[r²SCAN] Mo3CoB3 (molybdenum cobalt boride) in Cmcm, (130) surface, no spin: work function = 4.78 eV